DFT results

## La2Au2SnSi [P3m1]
r²SCAN results
DOS at the Fermi level: 0.34 per eV per atom

## Ag5AuPd6 [C2/m]
r²SCAN results
DOS at the Fermi level: 0.50 per eV per atom

## Ag4Pt3 [C2/m]
r²SCAN results
DOS at the Fermi level: 0.41 per eV per atom

## Co2Fe2Y [I4/mmm]
r²SCAN results
DOS at the Fermi level: 0.56 per eV per atom

## Ba6Br2I3Sb [C2/m]
r2SCAN+rVV10 results
DOS at the Fermi level: 0.53 per eV per atom

## Y3AuIn3 [C2/m]
r²SCAN results
DOS at the Fermi level: 0.48 per eV per atom

## LaMn2Al2C [P4/mmm]
r²SCAN results
DOS at the Fermi level: 0.38 per eV per atom

## AlGe3Ni4Y2 [P-4m2]
r²SCAN results
DOS at the Fermi level: 0.55 per eV per atom